Computed values

## tetragonal ScZnGe2 (I4/mmm)
DFT-r2SCAN results
bulk modulus: 87 GPa

## orthorhombic Sr4NiZn3 (Pmm2)
DFT-r2SCAN results
interband ε2 (0.5 eV): 67
interband ε2 (0.75 eV): 44
interband ε2 (1 eV): 29
interband ε2 (1.25 eV): 17
interband ε2 (1.5 eV): 14
interband ε2 (2 eV): 9.2

## full-Heusler Fe2NbAl (Fm-3m)
DFT-r2SCAN results
mean Bader charge (Fe): -1.37 e
mean Bader charge (Nb): 1.00 e
mean Bader charge (Al): 1.74 e

## V8Ga2P (C2/m)
DFT-r2SCAN results
mean Bader basin volume (V): 12.0 Å³
mean Bader basin volume (Ga): 16.2 Å³
mean Bader basin volume (P): 17.4 Å³

## Rh12GaB6 (Im-3)
DFT-r2SCAN results
remark: metallic, and in good metals electrons carry most of the heat
bulk over shear modulus: 3.25
longitudinal sound speed: 5.63 km/s
transverse sound speed: 2.63 km/s
mean sound speed: 2.96 km/s
Debye temperature: 391 K
minimum lattice thermal conductivity: 1.2 W/(m K)

## RbMgScCl6 (P-31c)
r2SCAN+rVV10 shifted to the HSE06 gap results
refractive index at 589 nm (across c): 1.68
refractive index at 589 nm (along c): 1.67

## tetragonal Ca5Zn2Al (I4/mcm)
DFT-r2SCAN results
magnetisation: 0.001 T
spin polarisation at Fermi level: -20 %

## hexagonal Y10Mg3Ni (P6_3/mmc)
DFT-r2SCAN results
quadrupole coupling size (Ni): 32.4 MHz
highest NQR line (Ni): 16.2 MHz

## orthorhombic Sc3PtGaAl2Ge2 (Amm2)
DFT-r2SCAN results
calculated band gap: 0.0 eV

## monoclinic RbCoRuCl6 (C2)
r2SCAN+U+rVV10 results
energy above hull: 50 meV/atom
density: 3.11 g/cm³

## monoclinic Ba4Pt2Zn (Cm)
DFT-r2SCAN results
plasma frequency: 1.93 eV
rms Fermi velocity: 2.83 ×10⁵ m/s
resistivity times mean free path: 39.9 ×10⁻¹⁶ Ω m²
lowest plasma frequency: 1.77 eV
highest plasma frequency: 2.05 eV
resistivity times mean free path along best axis: 35.3 ×10⁻¹⁶ Ω m²

## orthorhombic Y3Co4Ge4 (Immm)
DFT-r2SCAN results
mean Bader charge (Y): 1.71 e
mean Bader charge (Co): -0.51 e
mean Bader charge (Ge): -0.77 e

## I-copper(I) tetrathiomolybdate
r2SCAN+rVV10 results
gap slope with pressure: -78.5 meV/GPa
calculated gap slope with log volume: 1.98 eV
calculated least direct gap slope with log volume: 1.42 eV
hydrostatic bulk modulus: 25.3 GPa

## Na2PbHf3O8 (R3m)
DFT-r2SCAN results
mean Bader basin volume (Na): 9.3 Å³
mean Bader basin volume (Pb): 27.2 Å³
mean Bader basin volume (Hf): 10.2 Å³
mean Bader basin volume (O): 16.5 Å³

## orthorhombic ScAuGaAl (Pmmm)
DFT-r2SCAN results
quadrupole coupling size (Ga): 28.1 MHz
highest NQR line (Ga): 16.0 MHz
field gradient Vzz (Al): 1.82 ×10²¹ V/m²
field gradient's asymmetry (Al): 0.00
quadrupole coupling size (Al): 6.45 MHz
highest NQR line (Al): 1.93 MHz

## orthorhombic Ra2CuO3 (Immm)
DFT-r2SCAN results
mean electron effective mass: 1.00 m_e

## monoclinic Gd3Pd2 (P2_1/c)
DFT-r2SCAN results
remark: metallic, and in good metals electrons carry most of the heat
bulk over shear modulus: 3.93
longitudinal sound speed: 3.23 km/s
transverse sound speed: 1.41 km/s
mean sound speed: 1.59 km/s
Debye temperature: 163 K
minimum lattice thermal conductivity: 0.40 W/(m K)

## tetragonal Mg4AuSn3 (P4/mmm)
DFT-r2SCAN results
bulk modulus: 56 GPa

## monoclinic La4RuSe2S (P2/m), Ru-99 Mossbauer data
r2SCAN+rVV10 results
isomer shift against Ru metal (Ru): 0.55 mm/s
quadrupole coupling (Ru): 0.96 mm/s
field gradient Vzz (Ru): 12.4 ×10²¹ V/m²
field gradient's asymmetry (Ru): 0.16

## tetragonal NaBiCu2O4 (P4/nmm)
DFT-HSE06 results
sizes of the largest moments within atomic spheres (Cu): 0.69 μB

## rhombohedral ordered Mg0.5Cd0.5O (R-3m)
DFT-r2SCAN results
electrons per atom (filled shells, Cd 4d): 9.9
band centre from the valence band top (filled shells, Cd 4d): -6.65 eV
electrons per atom (filled shells, O 2p): 5.4
band centre from the valence band top (filled shells, O 2p): -1.91 eV

## tetragonal MnPd6Al (P4/mmm)
DFT-r2SCAN results
interband ε2 (0.5 eV): 63
interband ε2 (0.75 eV): 42
interband ε2 (1 eV): 30
interband ε2 (1.25 eV): 24
interband ε2 (1.5 eV): 24
interband ε2 (2 eV): 23

## monoclinic KCeCuCl6 (C2/c)
DFT-HSE06 results
calculated band gap: 1.3 eV

## cubic Ca6Sn2NCl (Fm-3m)
r2SCAN+rVV10 results
distance to the next valence band: 0.00 eV